TlPF6 [#148] was studied in r²SCAN shifted to the HSE06 gap, where its static index of refraction (electronic only) equals 1.54, its ε_inf equals 2.37, its RI at 589 nm equals 1.55, its long-wavelength birefringence equals 0.013, its birefringence at 589 nm equals 0.014 and its Abbe value equals 57.

Within r²SCAN+rVV10 shifted to the HSE06 gap, the cesium barium scandium bromide CsBaScBr6 [#163] is found to have a static index of refraction (electronic only) of 1.72, an ε_inf of 2.96, a RI at 589 nm of 1.76, a long-wavelength birefringence of 0.022, a birefringence at 589 nm of 0.023 and an Abbe value of 27.

the rubidium americium fluoride Rb4AmF10 [#12] was studied in r²SCAN shifted to the HSE06 gap, where its static index of refraction (electronic only) equals 1.55, its ε_inf equals 2.42, its RI at 589 nm equals 1.60, its long-wavelength birefringence equals 0.078, its birefringence at 589 nm equals 0.095 and its energy at which direct absorption first reaches 1 per micrometre equals 3.31 eV.

C13H11Cl2N2Sb [#11] was studied in r²SCAN+rVV10 shifted to the HSE06 gap, where its static index of refraction (electronic only) equals 1.97, its ε_inf equals 3.87, its RI at 589 nm equals 2.07, its long-wavelength birefringence equals 0.551, its birefringence at 589 nm equals 0.663 and its Abbe value equals 11.

Cs6HBr2Cl3 [#12] was studied in r²SCAN+rVV10 shifted to the HSE06 gap, where its static index of refraction (electronic only) equals 1.60, its ε_inf equals 2.57, its RI at 589 nm equals 1.63, its long-wavelength birefringence equals 0.001, its birefringence at 589 nm equals 0.001 and its Abbe value equals 34.

Within r²SCAN shifted to the HSE06 gap, the rubidium sodium plutonium oxide RbNa2Pu2O7 [#63] is found to have a static index of refraction (electronic only) of 2.18, an ε_inf of 4.77, a RI at 589 nm of 2.45, a long-wavelength birefringence of 0.218, a birefringence at 589 nm of 0.486 and an energy at which direct absorption first reaches 1 per micrometre of 2.38 eV.

RaPa2N4 [Fd-3m] was studied in r²SCAN shifted to the HSE06 gap, where its static index of refraction (electronic only) equals 2.55, its ε_inf equals 6.51, its RI at 589 nm equals 2.70, its Abbe value equals 13, its energy at which direct absorption first reaches 1 per micrometre equals 3.65 eV and its calculated absorption onset relative to the band gap equals 0.25 eV.

Within r²SCAN+rVV10 shifted to the HSE06 gap, the cesium lithium mercury bromide CsLiHgBr4 [#11] is found to have a static index of refraction (electronic only) of 1.88, an ε_inf of 3.52, a RI at 589 nm of 1.94, a long-wavelength birefringence of 0.148, a birefringence at 589 nm of 0.172 and an Abbe value of 17.

K2Li(SCN)3 [#33] was studied in r²SCAN shifted to the HSE06 gap, where its static index of refraction (electronic only) equals 1.76, its ε_inf equals 3.08, its RI at 589 nm equals 1.80, its long-wavelength birefringence equals 0.044, its birefringence at 589 nm equals 0.049 and its Abbe value equals 27.

Ca6N3Br2F [#164] was studied in r²SCAN shifted to the HSE06 gap, where its static index of refraction (electronic only) equals 2.09, its ε_inf equals 4.35, its RI at 589 nm equals 2.18, its long-wavelength birefringence equals 0.030, its birefringence at 589 nm equals 0.030 and its Abbe value equals 15.

the plutonium fluoride PuF5 [#87] was studied in r²SCAN+rVV10 shifted to the HSE06 gap, where its static index of refraction (electronic only) equals 1.66, its ε_inf equals 2.75, its RI at 589 nm equals 1.68, its long-wavelength birefringence equals 0.163, its birefringence at 589 nm equals 0.174 and its Abbe value equals 42.

Within r²SCAN shifted to the HSE06 gap, TlH2AsO4 [#122] is found to have a static index of refraction (electronic only) of 1.79, an ε_inf of 3.21, a RI at 589 nm of 1.83, a long-wavelength birefringence of 0.034, a birefringence at 589 nm of 0.035 and an Abbe value of 34.

Within r²SCAN+rVV10 shifted to the HSE06 gap, RbAg2AsS4 [I222] is found to have a static index of refraction (electronic only) of 2.37, an ε_inf of 5.62, a RI at 589 nm of 2.54, a long-wavelength birefringence of 0.144, a birefringence at 589 nm of 0.188 and an energy at which direct absorption first reaches 1 per micrometre of 2.66 eV.

Rb2Hg3Te2 [C2/m] was studied in r²SCAN shifted to the HSE06 gap + SOC, where its static index of refraction (electronic only) equals 3.39, its ε_inf equals 11.5, its RI at 589 nm equals 3.43, its long-wavelength birefringence equals 0.403, its birefringence at 589 nm equals 0.925 and its energy at which direct absorption first reaches 1 per micrometre equals 0.64 eV.

the calcium silver fluoride CaAgF6 [#2] was studied in r²SCAN shifted to the HSE06 gap, where its static index of refraction (electronic only) equals 2.09, its ε_inf equals 4.35, its RI at 589 nm equals 3.01, its long-wavelength birefringence equals 0.720, its birefringence at 589 nm equals 2.507 and its energy at which direct absorption first reaches 1 per micrometre equals 2.29 eV.

the rubidium strontium lead fluoride Rb2SrPbF6 [#225] was studied in r²SCAN shifted to the HSE06 gap, where its static index of refraction (electronic only) equals 1.51, its ε_inf equals 2.29, its RI at 589 nm equals 1.53, its Abbe value equals 45, its energy at which direct absorption first reaches 1 per micrometre equals 5.99 eV and its calculated absorption onset relative to the band gap equals 0.13 eV.

Within r²SCAN shifted to the HSE06 gap + SOC, the potassium sodium neptunium oxide K3NaNp2O9 [#164] is found to have a static index of refraction (electronic only) of 2.04, an ε_inf of 4.17, a RI at 589 nm of 2.15, a long-wavelength birefringence of 0.014, a birefringence at 589 nm of 0.023 and an energy at which direct absorption first reaches 1 per micrometre of 2.54 eV.

NaOsH2Br8 [#12] was studied in r²SCAN+rVV10 shifted to the HSE06 gap, where its static index of refraction (electronic only) equals 2.27, its ε_inf equals 5.13, its RI at 589 nm equals 2.56, its long-wavelength birefringence equals 0.121, its birefringence at 589 nm equals 0.115 and its energy at which direct absorption first reaches 1 per micrometre equals 1.51 eV.

Within r²SCAN+rVV10 shifted to the HSE06 gap, C16H11ClOSe [#2] is found to have a static index of refraction (electronic only) of 1.90, an ε_inf of 3.63, a RI at 589 nm of 1.98, a long-wavelength birefringence of 0.292, a birefringence at 589 nm of 0.339 and an Abbe value of 15.

Within r²SCAN+rVV10 shifted to the HSE06 gap, the cesium silver lutetium chloride Cs2AgLuCl6 [#225] is found to have a static index of refraction (electronic only) of 1.76, an ε_inf of 3.08, a RI at 589 nm of 1.78, an Abbe value of 43, an energy at which direct absorption first reaches 1 per micrometre of 5.82 eV and a calculated absorption onset relative to the band gap of 0.58 eV.

the sodium silver uranium telluride Na3AgU2Te6 [#12] was studied in r²SCAN+rVV10 shifted to the HSE06 gap, where its static index of refraction (electronic only) equals 3.02, its ε_inf equals 9.10, its RI at 589 nm equals 2.58, its long-wavelength birefringence equals 0.893, its birefringence at 589 nm equals 1.002 and its energy at which direct absorption first reaches 1 per micrometre equals 1.49 eV.

KTl2OsCl8 [P2/m] was studied in r²SCAN+rVV10 shifted to the HSE06 gap, where its static index of refraction (electronic only) equals 2.97, its ε_inf equals 8.81, its RI at 589 nm equals 1.93, its long-wavelength birefringence equals 1.189, its birefringence at 589 nm equals 1.132 and its energy at which direct absorption first reaches 1 per micrometre equals 0.81 eV.

CsAg2(SeO3)2 [#2] was studied in r²SCAN shifted to the HSE06 gap, where its static index of refraction (electronic only) equals 2.80, its ε_inf equals 7.85, its RI at 589 nm equals 1.84, its long-wavelength birefringence equals 2.024, its birefringence at 589 nm equals 0.587 and its energy at which direct absorption first reaches 1 per micrometre equals 0.79 eV.

the rubidium sodium hafnium bromide RbNaHfBr6 [#163] was studied in r²SCAN+rVV10 shifted to the HSE06 gap, where its static index of refraction (electronic only) equals 1.77, its ε_inf equals 3.14, its RI at 589 nm equals 1.82, its long-wavelength birefringence equals 0.001, its birefringence at 589 nm equals 0.001 and its Abbe value equals 23.

Within r²SCAN+U shifted to the HSE06 gap, CoMn5(PO4)6 [#1] is found to have a static index of refraction (electronic only) of 2.00, an ε_inf of 4.01, a RI at 589 nm of 2.33, a long-wavelength birefringence of 0.077, a birefringence at 589 nm of 0.253 and an energy at which direct absorption first reaches 1 per micrometre of 2.12 eV.

Within r²SCAN shifted to the HSE06 gap, LaPdSbO6 [#149] is found to have a static index of refraction (electronic only) of 2.16, an ε_inf of 4.67, a RI at 589 nm of 2.25, a long-wavelength birefringence of 0.117, a birefringence at 589 nm of 0.141 and an Abbe value of 17.

the francium lithium manganese hydride Fr2LiMnH6 [#164] was studied in r²SCAN shifted to the HSE06 gap, where its static index of refraction (electronic only) equals 1.77, its ε_inf equals 3.13, its RI at 589 nm equals 1.81, its long-wavelength birefringence equals 0.002, its birefringence at 589 nm equals 0.003 and its Abbe value equals 26.

the cesium dysprosium thulium selenide Cs3Dy2TmSe6 [#12] was studied in r²SCAN+rVV10 shifted to the HSE06 gap, where its static index of refraction (electronic only) equals 2.28, its ε_inf equals 5.22, its RI at 589 nm equals 2.42, its long-wavelength birefringence equals 0.066, its birefringence at 589 nm equals 0.093 and its Abbe value equals 11.

Within r²SCAN+rVV10 shifted to the HSE06 gap, C9H11NOS [P-1] is found to have a static index of refraction (electronic only) of 1.76, an ε_inf of 3.11, a RI at 589 nm of 1.81, a long-wavelength birefringence of 0.421, a birefringence at 589 nm of 0.498 and an Abbe value of 20.

Within r²SCAN shifted to the HSE06 gap, the cesium ruthenium vanadium oxide CsRuV2O8 [#12] is found to have a static index of refraction (electronic only) of 2.16, an ε_inf of 4.66, a RI at 589 nm of 2.42, a long-wavelength birefringence of 0.150, a birefringence at 589 nm of 0.442 and an energy at which direct absorption first reaches 1 per micrometre of 2.22 eV.

Zn2IBr3 [#25] was studied in r²SCAN+rVV10 shifted to the HSE06 gap, where its static index of refraction (electronic only) equals 1.96, its ε_inf equals 3.85, its RI at 589 nm equals 2.02, its long-wavelength birefringence equals 0.046, its birefringence at 589 nm equals 0.056 and its Abbe value equals 25.

Within r²SCAN shifted to the HSE06 gap, the strontium silver iridium oxide Sr2AgIrO6 [#2] is found to have a static index of refraction (electronic only) of 3.04, an ε_inf of 9.27, a RI at 589 nm of 2.67, a long-wavelength birefringence of 0.837, a birefringence at 589 nm of 0.209 and an energy at which direct absorption first reaches 1 per micrometre of 1.59 eV.